Q: What does HSE06-D3(BJ)//r²SCAN+rVV10 give for the etch step *GaCl + Cl2(g) → *GaCl-Cl + Cl (on 1 N), where Cl is shared with Ga (Cl2 splitting its Cl-Cl bond; once the site has reacted with 1 Cl2) on GaN(10-10) at zero adsorbate coverage (surface area of 0.99 nm² per cell) (remark: not checked against measurements; a barrierless path may exist; a higher saddle may lie on the way; a lower path may exist; the saddle covers only a later part of the step)?
A: The reaction barrier with respect to the path's starting point is 0.61 eV and the E_TS relative to the separated reactants is -2.35 eV.

Task: estimate the HSE06 result for the Vac(O)–Vac(O) center in monoclinic hafnium oxide (No. 14) (at O sites with 3 Hf neighbors (average 2.08 Å) and 3 Hf neighbors (average 2.08 Å), spin moment 1 μB in the +3 charge state and 0 μB in the +2 charge state) (remark: the pair isn't bound at some charges; from an extrapolated curve; such barriers missed their lab check, and real ones can be far lower).
Answer: classical electron capture barrier at charge +3 from the configuration coordinate diagram 0.58 eV

Q: What does r²SCAN-D4//ωB97X-D3(BJ) give for gaseous Co(EtCp)(OH)⁺ (singlet, cation of: (ethylcyclopentadienyl)(hydroxo)cobalt) (remark: the triplet is spin-contaminated, so the true gap may differ much; a ground state's spin is unsure)?
A: The S–T gap E_triplet − E_singlet (without ZPVE) is 0.49 eV.

Q: What does rev-vdW-DF2 + harmonic transition-state theory give for penetration of atomic hydrogen into the aluminum-terminated (100) surface of NiAl (deeper penetration, 0–2.15 Å → 2.15–4.3 Å, of the weakest-bound H from a 10.6 nm⁻² layer (7 per cell), most stable site to most stable site, other adatoms kept on the surface, no tunneling correction) (remark: not checked against measurements)?
A: The common logarithm of the first-order rate constant (s⁻¹) at 200 °C is 4.7, the common logarithm of the first-order rate constant (s⁻¹) at 300 °C is 6.2 and the common logarithm of the first-order rate constant (s⁻¹) at 400 °C is 7.3.